First-principles data

Calculations on the (110) surface of chalcopyrite GaP0.5As0.5 in I-42d (17.7 Å film) with GGA-PBEsol yield a surface energy of 0.81 J/m2. Calculations on the (110) surface of ordered Ta0.5Nb0.5P in Pmm2 (3.5 Å film) with GGA-PBEsol yield a surface energy of 2.47 J/m2.